Computed values

Ba2MgIn3 (Cm), -0.75% biaxial strain in the (001) plane; SevenNet-l3i5 (machine-learned potential); energy relative to the unstrained cell 0.594 meV/atom; mean in-plane stress, positive in tension -0.378 GPa
In3Al2N2P3 (R3m), +2.4% uniaxial strain along [1-100], other dimensions held; r2SCAN meta-GGA; energy relative to the unstrained cell 5.287 meV/atom; uniaxial stress, positive in tension 3.683 GPa
orthorhombic calcium metagermanate perovskite, +1% uniaxial strain along [001], other dimensions held; DFT (PBEsol); energy relative to the unstrained cell 1.013 meV/atom; uniaxial stress, positive in tension 3.104 GPa
KAgF2 (P63/mmc), +3% biaxial strain in the (11-20) plane, other dimensions held; r2SCAN meta-GGA; energy relative to the unstrained cell 10.04 meV/atom; mean in-plane stress, positive in tension 3.060 GPa
rock salt indium nitride (Fm-3m), -1% uniaxial strain along [111]; PET-OMAD-S (machine-learned potential); energy relative to the unstrained cell 1.172 meV/atom; uniaxial stress, positive in tension -2.952 GPa
ordered Mg0.75Zn0.25O (Pmmm), +2.4% biaxial strain in the (001) plane, other dimensions held; vdW-DF2; energy relative to the unstrained cell 12.11 meV/atom; mean in-plane stress, positive in tension 7.749 GPa
CuZnAs (P63mc), +1.6% biaxial strain in the (11-20) plane; HSE06 hybrid DFT; energy relative to the unstrained cell 3.195 meV/atom; mean in-plane stress, positive in tension 1.694 GPa
NaAlAsH (P63mc), +2% uniaxial strain along [11-20]; r2SCAN meta-GGA; energy relative to the unstrained cell 2.121 meV/atom; uniaxial stress, positive in tension 1.814 GPa